Simulation summary

According to PBEsol+DMFT, monoclinic Co₂Au₁₀In₃Sn [Cm] has a largest long-lived d-shell local moment in the paramagnetic state of 1.113 Bohr magnetons, a largest instantaneous d-shell magnetic moment of 1.651 Bohr magnetons and a quasiparticle mass enhancement of 2.441.

According to PBEsol+DMFT, cubic Y₂FeAl₆ [Fm3̄m] has a largest long-lived d-shell local moment in the paramagnetic state of 0.673 Bohr magnetons and a largest instantaneous d-shell magnetic moment of 1.707 Bohr magnetons.

According to PBEsol+DMFT, a substitutional vanadium impurity at the Si site (site 2 of 3) in orthorhombic BaSi₂ (1/16 substitution) has a largest long-lived d-shell local moment in the paramagnetic state of 3.850 Bohr magnetons and a largest instantaneous d-shell magnetic moment of 4.008 Bohr magnetons.

According to PBEsol+DMFT, RuP3 [P-1] has a largest long-lived d-shell local moment in the paramagnetic state of 0.009 Bohr magnetons and a largest instantaneous d-shell magnetic moment of 1.392 Bohr magnetons.

According to PBEsol+DMFT, Cr substituting for Ti in LiNbO3-type MgTiO3 [R3c] (1 in 8) has a largest long-lived d-shell local moment in the paramagnetic state of 1.960 Bohr magnetons and a largest instantaneous d-shell magnetic moment of 2.298 Bohr magnetons.

According to PBEsol+DMFT, a neutral vacant B site (Va(B)) (3-fold site) in orthorhombic Mn₃AlB₄ [Pmmm] (supercell of 32 atoms) has a largest long-lived d-shell local moment in the paramagnetic state of 1.109 Bohr magnetons and a largest instantaneous d-shell magnetic moment of 2.120 Bohr magnetons.

According to PBEsol+DMFT, Cr4InGeC2 [P-6m2] has a largest long-lived d-shell local moment in the paramagnetic state of 0.486 Bohr magnetons and a largest instantaneous d-shell magnetic moment of 1.999 Bohr magnetons.

At the PBEsol+DMFT level, a substitutional Mo impurity at the Ga site (Mo(Ga)) in chalcopyrite CuGaTe₂ (1/10 substitution) shows a largest long-lived d-shell local moment in the paramagnetic state of 1.136 Bohr magnetons and a largest instantaneous d-shell magnetic moment of 1.909 Bohr magnetons.